* dehydrated a-SiO2 surface carrying free OH groups (1.4 per nm²) alongside strained, exposed Si atoms, F atom (bonded to Si of the surface) of reacted XeF2 (split into FXe (on O) and F (on Si)), coverage 0.69 × 10¹⁴ cm⁻²: HSE06 ΔSCF on r²SCAN+rVV10 geometries (remark: its lab check passed, but had no case like this; one small patch, and a learned potential made the glass; the surface is metastable, as it has a lower form; other products may be lower) core-level F 1s binding energy (from the vacuum level of the adsorbate-free surface, calibrated to one measured line) 692.75 eV
* bare Ru(0001), F atom (bonded to Hf, and to Ru of the surface; one of 3 alike) of intact adsorbed HfF4, coverage 0.99 per nm²: r²SCAN ΔSCF on r²SCAN+rVV10 geometries (remark: its lab check passed, but had no case like this) core-level F 1s binding energy (from the Fermi level, calibrated to one measured line) 684.05 eV
* amorphous Al2O3 with 7.2 OH per nm², F atom (bonded to C, and to Al of the surface) of intact adsorbed CH3F, coverage 0.90 per nm²: HSE06 ΔSCF on r²SCAN+rVV10 geometries (remark: its lab check passed, but had no case like this; one small patch, and a learned potential made the glass; the surface is metastable, as it has a lower form) core-level F 1s binding energy (from the vacuum level of the adsorbate-free surface, calibrated to one measured line) 693.24 eV
* hydroxylated monoclinic HfO2 (-111) facet with 2.3 terminal OH and 2.3 μ-OH groups per nm², F atom (bonded to H, and to Hf of the surface; donating an H bond to O) of intact adsorbed HF, coverage 0.76 × 10¹⁴ cm⁻²: r²SCAN ΔSCF on r²SCAN+rVV10 geometries (remark: its lab check passed, but had no case like this; at best metastable, as a reacted form is lower) core-level F 1s binding energy (from the vacuum level of the adsorbate-free surface, calibrated to one measured line) 691.72 eV
* amorphous Si3N4 slab terminated by NH2 (4.3 nm⁻²) and NH (4.3 nm⁻²), F atom (bonded to Si; F-Si 1.62 Å) of intact adsorbed SiF4, coverage 0.86 × 10¹⁴ cm⁻²: r²SCAN ΔSCF on r²SCAN+rVV10 geometries (remark: its lab check passed, but had no case like this; one small patch, and a learned potential made the glass; the surface is metastable, as it has a lower form; at best metastable, as a reacted form is lower) core-level F 1s binding energy (from the vacuum level of the adsorbate-free surface, calibrated to one measured line) 690.13 eV
* Si(100)-(2×1), with one Cl on each dimer atom, F atom (bonded to Si of the surface; 1.4 Å below the adsorbate-free surface's top heavy atom) of reacted XeF2 (split into Xe (with no bond to the surface) and 2 × F (on Si)), coverage 0.85 per nm²: HSE06 ΔSCF on r²SCAN+rVV10 geometries (remark: its lab check passed, but had no case like this; other products may be lower) core-level F 1s binding energy (from the vacuum level of the adsorbate-free surface, calibrated to one measured line) 691.54 eV